Task: estimate the r²SCAN+rVV10 on rescaled rev-vdW-DF2 geometries result for a single substitutional Si impurity in the surface plane of Ir(100) (remark: the same calculation in rev-vdW-DF2 missed its lab check on pure metals; the real surface reconstructs, unlike this one).
Answer: formation energy of substitutional Si on the Ir site (referenced to the elemental solids) -1.28 eV and segregation energy ΔE_seg referenced to a like site 3.8 Å beneath the surface (negative values favour this site) -1.04 eV

Q: What does rev-vdW-DF2 give for Pt in place of one W atom 1.2 Å below the Si-terminated tetragonal WSi2(112) surface (remark: this method missed its lab check on pure metals)?
A: The formation energy of substitutional Pt on the W site (referenced to the elemental solids) is -0.09 eV and the segregation energy ΔE_seg referenced to a like site 5.1 Å beneath the surface (negative values favour this site) is -1.05 eV.

Q: What does rev-vdW-DF2 give for a γ-TiAl(110) slab with one Ag-for-Al substitution in the top atomic layer of its Al-terminated surface (4-atom cell indexing) (remark: this method missed its lab check on pure metals)?
A: The formation energy of substitutional Ag on the Al site (referenced to the elemental solids) is 0.41 eV and the segregation energy ΔE_seg referenced to a like site 5.5 Å beneath the surface (negative values favour this site) is -0.46 eV.

Task: estimate the rev-vdW-DF2 result for Cu in place of one Al atom in the top plane of the Al(111) surface (remark: this method missed its lab check on pure metals).
Answer: formation energy of substitutional Cu on the Al site (referenced to the elemental solids) -0.02 eV and segregation energy ΔE_seg referenced to a like site 4.7 Å beneath the surface (negative values favour this site) 0.05 eV

Task: estimate the r²SCAN+rVV10 on rescaled rev-vdW-DF2 geometries result for the Cu_Co defect 2.1 Å beneath the Al/Co-terminated (110) surface of CoAl (remark: the same calculation in rev-vdW-DF2 missed its lab check on pure metals; the slab may have a lower magnetic state).
Answer: E_sub (Cu from Cu(s), Co to FM Co(s)) 0.52 eV and segregation energy ΔE_seg referenced to a like site 4.1 Å beneath the surface (negative values favour this site) -0.45 eV

Task: estimate the r²SCAN+rVV10 on rescaled rev-vdW-DF2 geometries result for a single O-for-Si substitution 5.4 Å under the terminating Sc plane of ScSi(010) (axes c < a < b, O relaxes off the site) (remark: the same calculation in rev-vdW-DF2 missed its lab check on pure metals).
Answer: formation energy of substitutional O on the Si site relative to H2O(g) − H2(g) and Si(s) 0.06 eV

Task: estimate the RPBE on rescaled rev-vdW-DF2 geometries result for Al/Ni-terminated NiAl(110) with one Al atom 4.2 Å below the surface replaced by W (remark: the same calculation in rev-vdW-DF2 missed its lab check on pure metals).
Answer: formation energy of substitutional W on the Al site (referenced to the elemental solids) 2.31 eV

Task: estimate the BEEF-vdW on rescaled rev-vdW-DF2 geometries result for the In_Sc defect 0.2 Å beneath the Al/Sc-terminated (111) surface of Al3Sc (off-site relaxation of In) (remark: the same calculation in rev-vdW-DF2 missed its lab check on pure metals).
Answer: formation energy of substitutional In at the Sc site relative to InH3(g) − 3/2 H2(g) and Sc(s) -0.57 eV and segregation energy ΔE_seg referenced to a like site 4.9 Å beneath the surface (negative values favour this site) -2.08 eV

Task: estimate the r²SCAN+rVV10 on rescaled rev-vdW-DF2 geometries result for a single substitutional O impurity in the surface plane of Cu(100) (off-site relaxation of O) (remark: the same calculation in rev-vdW-DF2 missed its lab check on pure metals).
Answer: formation energy of substitutional O on the Cu site relative to H2O(g) − H2(g) and Cu(s) 0.78 eV and segregation energy ΔE_seg referenced to a like site 5.4 Å beneath the surface (negative values favour this site) -1.89 eV

Q: What does RPBE on rescaled rev-vdW-DF2 geometries give for stepped Rh(211) with one Rh atom at a depth of 0.7 Å replaced by B (off-site relaxation of B) (remark: the same calculation in rev-vdW-DF2 missed its lab check on pure metals; metastable, as a structure with a displaced host atom lies lower)?
A: The formation energy of substitutional B at the Rh site relative to BH3(g) − 3/2 H2(g) and Rh(s) is -0.67 eV and the segregation energy ΔE_seg referenced to a like site 4.5 Å beneath the surface (negative values favour this site) is -0.90 eV.

Q: What does RPBE on rescaled rev-vdW-DF2 geometries give for Mo(321) (stepped surface) with Ga on one top-plane Mo site (remark: the same calculation in rev-vdW-DF2 missed its lab check on pure metals)?
A: The formation energy of substitutional Ga at the Mo site relative to GaH3(g) − 3/2 H2(g) and Mo(s) is -2.67 eV and the segregation energy ΔE_seg referenced to a like site 4.0 Å beneath the surface (negative values favour this site) is -1.51 eV.

Q: What does r²SCAN+rVV10 on rescaled rev-vdW-DF2 geometries give for Cu_Ta in ε-TaN(10-11) (N termination, site depth 0.6 Å) (remark: the same calculation in rev-vdW-DF2 missed its lab check on pure metals)?
A: The formation energy of substitutional Cu on the Ta site (referenced to the elemental solids) is 1.82 eV and the segregation energy ΔE_seg referenced to a like site 3.7 Å beneath the surface (negative values favour this site) is -2.81 eV.